Calculated properties

Al2Ag4La3 in C2/m by r2SCAN meta-GGA => L* (CIELAB colour) 80, CIELAB red-green coordinate a* 0.00, b* (CIELAB color) 6, colour coordinate C* (CIELAB) 6
AlInCu6 in Pmm2 by r2SCAN meta-GGA => real permittivity ε′ at 633 nm -13, imaginary part of the dielectric function at 633 nm 3.9
GaMnTeO6 in C2/c by r2SCAN+U => electron effective mass mn* (density of states) 1.6 m_e, effective density of states in the conduction band at 300 K 5e+19 cm⁻³, CB1–CB2 separation within the CBM spin channel 0.52 eV, energy separation to the opposite-spin conduction band minimum 1.91 eV, hole effective mass mh* 1.7 m_e, mh* (DOS) 1.4 m_e
AlPd5Sb in P4/mmm by r2SCAN meta-GGA => interband part of Im ε(ω) at a photon energy of 3 eV 11, interband part of Im ε(ω) at a photon energy of 5 eV 6.0